Calculated properties

SCAN predicts that AlIn4Ga3N8 [P-4, tetragonal] (remark: doubtful: it includes the strain energy of another functional's geometry) has an energy of mixing ΔE_mix (reference states: In5Ga3N8 and Al5Ga3N8, both in space group P-4) of 19.79 meV/atom.